With DFT-PBEsol, we obtain for BaCF (C2/m, no. 12) a formation energy of -1.9 eV/atom.

Calculations on TiGe$_2$O$_6$ (P-31m, no. 162) with TM yield a formation energy of -2.2 eV/atom.

With DFT-PBEsol, we obtain for LaZn$_3$ (P6$_3$/mmc, no. 194) a formation energy of -0.3 eV/atom.

With DFT (LDA), we obtain for Ga$_2$ScAsS$_3$ (Cm, no. 8) a formation energy of -0.9 eV/atom.

With DFT (LDA), we obtain for Fe2Ni2Al (R-3m) (remark: doubtful: it includes the strain energy of another functional's geometry) a formation energy of -0.2 eV/atom.

With DFT (LDA), we obtain for SrPt$_2$In$_2$ (I4/mmm, no. 139) a formation energy of -0.7 eV/atom.

Calculations on Rb2LiBiCl6 (Fm-3m) with DFT-PBEsol yield a formation energy of -1.6 eV/atom.

With DFT (r2SCAN), we obtain for Sc$_2$TiRuAl$_2$ (I4mm, no. 107) a formation energy of -0.6 eV/atom.

Calculations on FeCo$_2$In$_3$Ga (C2/m, no. 12) with DFT-PBEsol (remark: doubtful) yield a formation energy of 0.1 eV/atom.

Calculations on CrIrTe (Cmcm) with MS-PBEl (remark: doubtful: it includes the strain energy of another functional's geometry) yield a formation energy of -0.2 eV/atom.

Calculations on Na4Cu2PSb (Amm2) with PET-OMat-S (machine-learned potential) yield a formation energy of -0.3 eV/atom.

With r²SCAN+D3(BJ), we obtain for AgN2Te (P-1) a formation energy of 0.1 eV/atom.

Calculations on Si$_4$GeSn$_3$ (Cmm2, no. 35) with DFT (r2SCAN) yield a formation energy of 0.1 eV/atom.

With r²SCAN+SOC, we obtain for HfNbPd$_4$ (Pmmm, no. 47) a formation energy of -0.6 eV/atom.

Calculations on ZnN2 (P6/mmm) with DFT-PBEsol yield a formation energy of 0.3 eV/atom.

Calculations on W$_2$Cr$_3$Mo (Amm2, no. 38) with optB88-vdW (remark: doubtful: it includes the strain energy of another functional's geometry) yield a formation energy of 0.1 eV/atom.

Calculations on CsBrF$_2$ (R-3m, no. 166) with DFT-PBEsol yield a formation energy of -1.8 eV/atom.

With hybrid DFT (HSE06), we obtain for W4SiGe7 (Imm2) a formation energy of 0.0 eV/atom.

With DFT-PBEsol, we obtain for Sc$_2$TiSiC (P4/mmm, no. 123) a formation energy of -0.7 eV/atom.

Calculations on monoclinic AlNbO$_4$ (C2/m, no. 12) with hybrid DFT (HSE06) (remark: doubtful: it includes the strain energy of another functional's geometry) yield a formation energy of -2.9 eV/atom.

With DFT (r2SCAN), we obtain for CsO$_4$I (I4$_1$/amd, no. 141) a formation energy of -0.8 eV/atom.

Calculations on PbHg2ZnS4 (R3m) with DFT (r2SCAN) yield a formation energy of -0.4 eV/atom.

With optB88-vdW, we obtain for Hg$_3$Se$_2$Te (Imm2, no. 44) a formation energy of -0.1 eV/atom.

Calculations on Sn2Ge3 (Imm2) with DFT (LDA) (remark: doubtful: it includes the strain energy of another functional's geometry) yield a formation energy of 0.1 eV/atom.

Calculations on Cs$_3$RbO$_4$ (C2, no. 5) with DFT-PBEsol yield a formation energy of -1.1 eV/atom.

Calculations on Ti$_5$VC$_6$ (P-3m1, no. 164) with DFT-PBEsol yield a formation energy of -0.9 eV/atom.

Calculations on barium hexafluorostannate (#67) with hybrid DFT (HSE06) yield a formation energy of -3.1 eV/atom.

With BEEF-vdW, we obtain for CaLa$_3$Fe$_4$C$_4$ (I4mm, no. 107) a formation energy of -0.1 eV/atom.

Calculations on TiPS (Immm, no. 71) with r²SCAN+rVV10 yield a formation energy of -1.3 eV/atom.

With hybrid DFT (HSE06), we obtain for Hf$_3$ZrO$_2$S$_2$ (P3m1, no. 156) (remark: doubtful: it includes the strain energy of another functional's geometry) a formation energy of -1.8 eV/atom.

With MACE-MPA-0 (machine-learned potential), we obtain for Fe6BGe2 (P-62m) a formation energy of -0.1 eV/atom.

Calculations on Mn$_3$Rh (Pm-3m, no. 221) with DFT (LDA) (remark: doubtful: a missing or small moment may come from starting with too little spin, or none) yield a formation energy of 0.0 eV/atom.